Crystal, Symmetry, Case, Functional, Result
Sn3SeTe2, P-3m1, "+1% uniaxial strain along [0001], other dimensions held", r2SCAN, mean nearest-neighbour (NN) spacing 3.115 Å; minimum first-shell coordination distance d_min of Se 3.049 Å; longest Se bond length in the first coordination shell 3.049 Å
In₄Ga₃As₆Sb, R3m, -, SevenNet-l3i5 (machine-learned potential), elastic constant C44 20.03 GPa; VRH Poisson's ratio 0.298; Vickers hardness (empirical model) 3.324 GPa; longitudinal sound speed in the polycrystalline material 3.814 km s⁻¹; polycrystalline shear wave velocity 2.046 km s⁻¹; Debye temperature (elastic) 224.1 K
TiSHBr, R3m, on the lattice of TiSHCl, r²SCAN+D3(BJ), E_onset (α = 10 μm⁻¹) 1.705 eV; reflectance R at λ = 589 nm 29.98 %; refractive index at 589 nm 3.297; Im(ñ) at 589 nm 0.607; refractive index at 193 nm 1.288; Im(ñ) at 193 nm 1.683
Hf-V-Mo-Ga compound HfVMoGa₄, I4̄m2, -, HSE06, ΔEf -0.37 eV/atom